First-principles data

compound, symmetry, case, method, remark, result
Cd1 Ga1 Zn2, P4/mmm, -, PET-MAD-S 1.6 (machine-learned potential), -, lowest zone-center optical phonon frequency (negative if imaginary) 35.17 cm⁻¹
S1 Se2, C2, "biaxial ε_∥ = -0.5%, (010) plane", rVV10, doubtful: it relaxed to a cell whose proportions differ from the given one's by over 8%, lowest zone-center optical phonon frequency (negative if imaginary) 118.2 cm⁻¹
Ga1 In1 Te1, P3m1, uniaxially strained by +1% along [0001], r²SCAN, without LO-TO splitting, ω_max(Γ) 135 cm⁻¹
Cs1 La1 Te2, R3m, -, GGA-PBEsol, -, "lowest zone-center optical phonon frequency (negative if imaginary) 49.35 cm⁻¹; ⟨ε_∞⟩ 6.307; κ_l,avg (300 K) 1.373 W m⁻¹ K⁻¹; κ_ph(300 K) perpendicular to the c axis 1.571 W m⁻¹ K⁻¹; κ_ph ∥ c at 300 K 0.980 W m⁻¹ K⁻¹; isotopically pure lattice thermal conductivity κ_pure at 300 K, averaged over x, y and z 1.377 W m⁻¹ K⁻¹"
Ba3 S6 Sc2, I4/mmm, -, r2SCAN-L, -, reciprocal of the direction-averaged inverse hole effective mass 0.696 m0
Fe1 Ti4, I4/m, -, SOGGA, -, "near-Fermi-level density of states (DOS, window half-width ≈ 0.2 eV) 1.293 states/eV per atom"
BaCaNi, P21/m, -2% uniaxial strain along [100], r²SCAN, -, volume per atom 35.1 A^3/atom
Sn1 Ta1 Ti2, Ama2, -, AM05, -, "near-Fermi-level density of states (DOS, window half-width ≈ 0.2 eV) 1.510 states/eV per atom"
Ag2 Tl1, Cm, lattice fixed to that of Ag2Al, r²SCAN, -, lowest zone-center optical phonon frequency (negative if imaginary) 64.21 cm⁻¹
Al1 Ir1 Ru1 Ta1, R3m, -, r²SCAN, -, formation energy from the elements -0.72 eV/atom
Al1 Lu1 Sn1, P-6m2, -, HSE06, -, theoretical energy gap 0.00 eV
O1 Y1, P6_3/mmc, -, GGA-PBEsol, doubtful, average Fermi velocity 3.736 10⁵ m/s